Simulation summary

When an Ga atom dissolved interstitially in amorphous TaB$_{2}$ (initially placed in the largest voids and relaxed, averaged over sites) is calculated with RPBE on r2SCAN geometries (remark: not checked against measurements; a learned potential made the glass; an estimate, as the glass settled further at some sites), the insertion energy relative to bulk Ga is 1.45 eV. When Hf on W's site in W [Im-3m] is calculated with r²SCAN (remark: not checked against measurements), the heat of solution of Hf from bulk hafnium is -0.15 eV. When Bi on the B site (Bi$_\text{B}$) in ZrB$_{2}$ [P6/mmm] (chemical potentials bounded by the elemental phases or spontaneous vacancy formation, competing compounds not considered) is calculated with RPBE on r2SCAN geometries (remark: not checked against measurements; may not be converged with the cell's size), the solution energy of Bi under Zr-rich conditions, relative to bulk Bi is 8.43 eV and the solution energy of Bi under B-rich conditions, relative to bulk Bi is 9.92 eV. We ran optB86b-vdW on r2SCAN geometries on Ir on C's site in TiC [Fm-3m] (rich limits set by the pure elements or spontaneous vacancies, ignoring other compounds) (remark: not checked against measurements) and found that its solution energy of Ir under Ti-rich conditions, relative to bulk Ir is 4.94 eV and its solution energy of Ir under C-rich conditions, relative to bulk Ir is 5.80 eV. We ran PBEsol on r2SCAN geometries on an extra Mn atom in amorphous HfO2 (charge +3, Fermi level at mid-gap, mean over cells' lowest sites) (remark: not checked against measurements; a learned potential made the glass; the glass settled further in some cells; this method may prefer other sites) and found that its insertion energy relative to bulk Mn is 0.48 eV and its formation energy with μ_Mn set to the energy of an isolated Mn atom is -4.07 eV. When Re on the Ti site (Re$_\text{Ti}$) in Ti$_{3}$SiC$_{2}$ [P6$_{3}$/mmc] (lowest-energy inequivalent site) is calculated with RPBE on r2SCAN geometries (remark: not checked against measurements), the Re impurity formation energy, referenced to bulk Re and bulk Ti is 1.51 eV. When interstitial V in Ta2AlC [P63/mmc] is calculated with RPBE on r2SCAN geometries (remark: not checked against measurements), the heat of solution of V from bulk vanadium is 2.45 eV. We ran r2SCAN+rVV10 on rescaled r2SCAN geometries on iodine trapped by the silicon vacancy in TiSi$_{2}$ [Cmcm] (energetically preferred Si site, I adjacent to 4 Ti and 8 Si, includes forming the vacancy, iodine uptake from HI giving off H$_{2}$, removed atom going to pure silicon) (remark: not checked against measurements) and found that its E$_{sol}$ (no ZPE) is 4.11 eV and its ZPE-corrected solution energy (ZPE from r2SCAN) is 4.13 eV. When an Pt atom dissolved interstitially in amorphous Si$_{2}$N$_{2}$O (charge q = -1, E$_{F}$ − E$_{VBM}$ = E$_{g}$/2, mean of the per-cell minimum-energy sites) is calculated with r²SCAN (remark: not checked against measurements; a learned potential made the glass), the insertion energy relative to bulk Pt is 2.17 eV and the formation energy with μ_Pt set to the energy of an isolated Pt atom is -3.50 eV. When chlorine trapped by the nitrogen vacancy in TaN [P$\bar{6}$m2] (6 Ta and 8 N around Cl, counting N vacancy formation relative to pure N, Cl supplied by HCl with loss of H$_{2}$) is calculated with PBEsol on rescaled r2SCAN geometries (remark: not checked against measurements), the E$_{sol}$ (no ZPE) is 6.32 eV and the ZPE-corrected solution energy (ZPE from r2SCAN) is 6.36 eV. We ran RPBE on r2SCAN geometries on K on the Ni site (K$_\text{Ni}$) in Ni$_{2}$Al$_{3}$ [P$\bar{3}$m1] (chemical potentials bounded by the elemental phases or spontaneous vacancy formation, competing compounds not considered) (remark: not checked against measurements) and found that its solution energy of K under Ni-rich conditions, relative to bulk K is 6.43 eV and its solution energy of K under Al-rich conditions, relative to bulk K is 4.95 eV. When Cl bound to a monovacancy in Hf [P6$_{3}$/mmc] (chlorine uptake from gaseous Cl$_{2}$ at a site bordered by 5 Hf, counting the cost of creating the vacancy) is calculated with r²SCAN (remark: not checked against measurements), the E$_{sol}$ (no ZPE) is 0.64 eV and the dissolution energy including zero-point vibrational energy is 0.68 eV. We ran r²SCAN on Ir on the Ni site (Ir$_\text{Ni}$) in Ni$_{2}$Si [Pnma] (lowest-energy inequivalent site) (remark: not checked against measurements) and found that its Ir impurity formation energy, referenced to bulk Ir and bulk Ni is 0.01 eV. When La on the Ni site (La$_\text{Ni}$) in Ni$_{3}$Si [Pm$\bar{3}$m] (chemical potentials bounded by the elemental phases or spontaneous vacancy formation, competing compounds not considered) is calculated with optB86b-vdW on r2SCAN geometries (remark: not checked against measurements), the solution energy of La under Ni-rich conditions, relative to bulk La is 3.68 eV and the solution energy of La under Si-rich conditions, relative to bulk La is 3.08 eV. When Sc on Si's site in ZrSi2 [Cmcm] (the lowest of the inequivalent sites, rich limits set by the pure elements or spontaneous vacancies, ignoring other compounds) is calculated with PBEsol on r2SCAN geometries (remark: not checked against measurements), the solution energy of Sc under Zr-rich conditions, relative to bulk Sc is -0.25 eV and the solution energy of Sc under Si-rich conditions, relative to bulk Sc is 0.89 eV. When Ir on the N site (Ir$_\text{N}$) in Nb$_{4}$N$_{3}$ [I4/mmm] (most stable of the symmetry-inequivalent sites, chemical-potential limits from the pure elements or the onset of spontaneous vacancies, other compounds neglected) is calculated with PBEsol on r2SCAN geometries (remark: not checked against measurements), the solution energy of Ir under Nb-rich conditions, relative to bulk Ir is 4.57 eV and the solution energy of Ir under N-rich conditions, relative to bulk Ir is 7.28 eV.